Simulation summary

r2SCAN+D3(BJ)-ATM run on Ba2ScAuO4 (space group P4/mmm) finished: hole effective mass mh* harmonically averaged over directions = 0.978 m₀
GGA-PBEsol run on Sr4O3F2 (space group C2/m) (remark: doubtful) finished: hole effective mass mh* harmonically averaged over directions = 2.054 m₀
r²SCAN run on Li2CdSnTe4 (space group I-42m) finished: hole effective mass mh* harmonically averaged over directions = 0.368 m₀
GGA-PBEsol run on YAuSSe (space group Cmm2) (remark: doubtful: the gap is so narrow that the bands may be inverted) finished: hole effective mass mh* harmonically averaged over directions = 0.519 m₀
HLE16 run on NaBeAs (space group P-6m2) finished: hole effective mass mh* harmonically averaged over directions = 0.719 m₀
TASK run on Rb2NaLiSe2 (space group P-4m2) finished: hole effective mass mh* harmonically averaged over directions = 1.308 m₀
WC run on Mg2YNbO6 (space group R3) (remark: doubtful) finished: hole effective mass mh* harmonically averaged over directions = 3.910 m₀
optPBE-vdW run on MgAgInTe3 (space group Cm) (remark: doubtful: the gap is so narrow that the bands may be inverted) finished: hole effective mass mh* harmonically averaged over directions = 0.647 m₀
mBJ run on CaAlAsO (space group P63mc) finished: hole effective mass mh* harmonically averaged over directions = 0.402 m₀
r²SCAN run on In2AlPSb2 (space group I-4m2) finished: hole effective mass mh* harmonically averaged over directions = 0.122 m₀
rev-vdW-DF2 run on Pt4Se3S5 (space group Pm) finished: hole effective mass mh* harmonically averaged over directions = 1.135 m₀, ΔE_mix vs. R-3m PtS2 and R-3m PtSe2 = 5.120 meV/atom
r²SCAN run on In2AlP2As (space group Cm) finished: hole effective mass mh* harmonically averaged over directions = 0.215 m₀, maximum zone-centre vibrational frequency of the computational cell = 405.2 cm-1
mTASK run on In3PSb2 (space group Imm2) finished: hole effective mass mh* harmonically averaged over directions = 0.080 m₀
WC run on Li2InBS4 (space group I-4) (remark: doubtful) finished: hole effective mass mh* harmonically averaged over directions = 1.145 m₀
r²SCAN run on Ti2PtS4Se2 (space group C2/m) finished: hole effective mass mh* harmonically averaged over directions = 0.433 m₀
GGA-PBEsol run on BeCd3S2Se2 (space group R3m) finished: hole effective mass mh* harmonically averaged over directions = 0.318 m₀, VRH shear modulus G = 18.83 GPa, polycrystalline Young's modulus (Hill) = 51.15 GPa, single-crystal elastic constant C11 = 83.12 GPa, single-crystal elastic constant C12 = 43.72 GPa